| crystal | space group | system | method | remark | result |
|---|---|---|---|---|---|
| (001)-oriented monoclinic Cu6GeZn5 surface | #10 | 12.7-Å-thick slab | LDA | - | work function 5.0 eV |
| (11-20)-oriented rhombohedral AlAs4BGa2 surface | #160 | 3.9-Å-thick slab | HSE06 | - | electron affinity 3.6 eV |
| rhombohedral Al2N3Ti5 | #166 | neutral missing titanium atom (v(Ti)) (site 1 of 3), 40-atom host supercell | HISS | - | density of states within about 0.4 eV of the Fermi level 0.316 states/eV per atom |
| (100)-oriented tetragonal Ga2In2Mg surface | #127 | 3.6-Å-thick slab | HSE06 | doubtful | work function 3.7 eV |
| Pd2AuSn | P4/mmm | - | AM05 | - | density of states within about 0.4 eV of the Fermi level 0.505 states/eV per atom |
| Si2C | I-4m2 | - | r2SCAN | - | volume 13 Å³ per atom |
| tetragonal CoGaRuV | #99 | - | rev-vdW-DF2 | - | density of states within about 0.2 eV of the Fermi level 0.919 states/eV per atom; mean Fermi velocity 1.725 10⁵ m/s; spin polarisation near the Fermi level 22.92 %; largest spin moment on one atom 0.516 μB |
| tetragonal Bi4Ca2MgZn | #119 | neutral zinc antisite on the bismuth site (Zn(Bi)) (4-fold site), 32-atom host supercell | r2SCAN | doubtful | density of states within about 0.4 eV of the Fermi level 0.248 states/eV per atom |
| (101)-oriented tetragonal Cu4Ni surface | #139 | 7.4-Å-thick slab | HISS | - | density of states within about 0.2 eV of the Fermi level 0.319 states/eV per atom |
| (110)-oriented orthorhombic FeScZr2 surface | #62 | 7.7-Å-thick slab | r2SCAN | - | mean distance to the nearest neighbour 2.429 Å; distance between the film's outermost nuclei 6.761 Å; shortest distance between two atoms 2.223 Å |
| MoS6Te4W4 | - | isolated sheet | LDA | doubtful | ionization potential 5.2 eV |
| monoclinic Ge3Si4Sn3 | #8 | phosphorus atom occupying a germanium lattice site (P(Ge)) (next to 1 Ge, 1 Si and 2 Sn), 1-in-9 replacement | r2SCAN | - | substitution energy 0.5 eV |
| monoclinic AlKO6Ti2 | #15 | - | HSE06 | - | calculated smallest direct gap 5.107 eV |
| cubic CoCr12Ru3 | #202 | - | r2SCAN | - | volume 12 Å³ per atom |
| (010)-oriented monoclinic S3Sc6Se2 surface | #12 | 5.5-Å-thick slab | LDA | - | density of states within about 0.2 eV of the Fermi level 0.979 states/eV per atom |
| MgIn2SnO6 | R3 | - | DD-r2SCANH | - | calculated band gap 4.3 eV |